First-principles data

Formula & Functional & Remark & Effective work function [eV] \\
\hline
Al3Zr on amorphous Al2O3 & r²SCAN & a learned potential made the glass; this method failed a lab check: effective work function on HfO₂ & 3.73 \\